{"formula": "NbF5 + SiCl4 → NbClF4 + SiCl3F TS (ligand exchange, gas phase)", "case": "S = 0 pathway", "xc": "ωB97X-D3(BJ)", "magnitude of the imaginary vibrational frequency [1/cm]": 95, "net Hirshfeld charge on the first reactant moiety [e]": 0.04}
{"formula": "the transition state of the gas-phase oxidative addition Ru(dmbd)(CO)2 + HCl → RuH(dmbd)Cl(CO)2", "case": "singlet path, step 2 of 2; dmbd: 2,3-dimethylbutadiene", "xc": "ωB97X-D3(BJ)", "magnitude of the imaginary vibrational frequency [1/cm]": 689, "net Hirshfeld charge on the first reactant moiety [e]": 0.17}
{"formula": "the transition state of the gas-phase reaction MoOF4 + SiH(OSiH3)3 → MoH(OSi(OSiH3)3)F4", "case": "singlet path; second reactant: a molecular model of a hydride; surface modeled: silica", "xc": "ωB97X-D3(BJ)", "magnitude of the imaginary vibrational frequency [1/cm]": 217, "length of the extra molybdenum-silicon bond connecting the two reaction partners [angstrom]": 2.87, "Mo-Si Mayer bond order (extra bond between the reactants)": 0.27, "net Hirshfeld charge on the first reactant moiety [e]": -0.02}
{"formula": "gas-phase TS connecting the reactants SiCl(CH3)3 and SiF(OSiH3)3 with the products SiF(CH3)3 and SiCl(OSiH3)3", "case": "singlet path; second reactant: a molecular model of a fluoride; surface modeled: silica", "xc": "ωB97X-D3(BJ)", "magnitude of the imaginary vibrational frequency [1/cm]": 80, "net Hirshfeld charge on the first reactant moiety [e]": 0.02}